| Compound | System | Theory | ¹³C hyperfine tensor eigenvalue with the smallest absolute value [MHz] | Middle principal component of the carbon-13 HFC tensor (ordered by magnitude) [MHz] | Largest-magnitude principal component of the carbon-13 HFC tensor [MHz] | Core-polarization contribution to the ¹³C isotropic hyperfine coupling constant [MHz] |
|---|---|---|---|---|---|---|
| 4H-silicon carbide | carbon self-interstitial, 4H polytype, charge 0, spin 1, about Cs symmetry, nucleus: C with 4 Si at 1.86 to 1.89 Å, 2.77 Å from the atom with the most spin, mean of 2 alike | DFT-HSE06 | 10.1 | 10.2 | 15.3 | -1.26 |